baddeleyite (zirconium(IV) oxide), chlorine-on-oxygen substitution, charge +2, spin 1/2, on the O site with 3 Zr at a mean 2.09 Å, about C1 symmetry, nucleus: Zr with 7 O at 2.05 to 2.31 Å, 2.15 Å from the atom with the most spin | r2SCAN on HSE06 geometries (remark: this charge is never the stable one; the isotropic part lacks core polarization; in a test radical the isotropic part was over 25% off the all-electron value) | ⁹¹Zr anisotropic hyperfine coupling constant b (A∥ = a + 2b) 0.48 MHz
HfZrO4 in Pc, vacancy of Hf, polar orthorhombic phase, Hf and Zr in alternate (001) planes, charge -1, spin 1/2, about C1 symmetry, nucleus: Zr with 7 O at 2.02 to 2.42 Å, 2.42 Å from the atom with the most spin | DD-PBE0 on HSE06 geometries (remark: the state is in doubt; the isotropic part lacks core polarization) | ⁹¹Zr anisotropic hyperfine coupling constant b (A∥ = a + 2b) -1.66 MHz